Q: What does DFT-r2SCAN give for F substituting for O (next to 2 Nb) in Ba2ZrNbO6 [P4/mmm] (1 in 24)?
A: The electronic DOS in a window of about ±0.4 eV centered on the Fermi energy is 0.231 states/eV per atom.

Q: What does DFT-PBE give for monoclinic GeSi$_{5}$P$_{4}$N$_{4}$ [Pm, No. 6]?
A: The electronic DOS in a window of about ±0.4 eV centered on the Fermi energy is 0.078 states/eV per atom.

Task: estimate the DFT-PBE result for Mo4IrPt3 [Pmm2] (remark: doubtful: the average over energy may be far from the value at the Fermi level itself, and can even change the other way).
Answer: electronic DOS in a window of about ±0.4 eV centered on the Fermi energy 0.610 states/eV per atom

Q: What does r²SCAN+D3(BJ) give for GaAlNAs [P3m1]?
A: The electronic DOS in a window of about ±0.4 eV centered on the Fermi energy is 0.053 states/eV per atom.

Q: What does DFT-PBE give for hexagonal Be$_{3}$Ga [P$\bar{6}$m2, No. 187]?
A: The electronic DOS in a window of about ±0.4 eV centered on the Fermi energy is 0.211 states/eV per atom.

Task: estimate the vdW-DF-C09 result for an In-for-Pt substitution (In$_{\mathrm{Pt}}$) (site 2 of 3) in trigonal Pt$_{3}$SSe$_{5}$ [P3m1, No. 156] (substituted fraction x = 1/12).
Answer: electronic DOS in a window of about ±0.4 eV centered on the Fermi energy 0.225 states/eV per atom

Task: estimate the GFN1-xTB (tight binding) result for ReMo₃Se₈ [Pmm2] (remark: doubtful: it relaxed to a cell whose proportions differ from the given one's by over 8%).
Answer: electronic DOS in a window of about ±0.4 eV centered on the Fermi energy 0.258 states/eV per atom

Task: estimate the DFT-PBE result for a neutral Si vacancy defect (Vac$_{\mathrm{Si}}$) in cubic Si$_{4}$GeC$_{3}$ [P$\bar{4}$3m, No. 215] (supercell of 32 atoms).
Answer: electronic DOS in a window of about ±0.4 eV centered on the Fermi energy 0.134 states/eV per atom